Calculated properties

wurtzite AlN [P63mc], Co on Al's site, charge -2, spin 1, about C1 symmetry, nucleus: Co with 4 N at 2.06 to 2.14 Å, part of the defect and with the most spin by HSE06 (remark: transition-metal guests' couplings missed their lab check; the orbital term is left out, and may be large) → ⁵⁹Co principal hyperfine coupling constant (smallest in magnitude) -107 MHz, cobalt-59 hyperfine coupling tensor eigenvalue with the second-largest absolute value -129 MHz, largest-magnitude ⁵⁹Co principal HFCC A$_{ii}$ -158 MHz, core-polarization contribution to the isotropic hyperfine coupling of ⁵⁹Co -239 MHz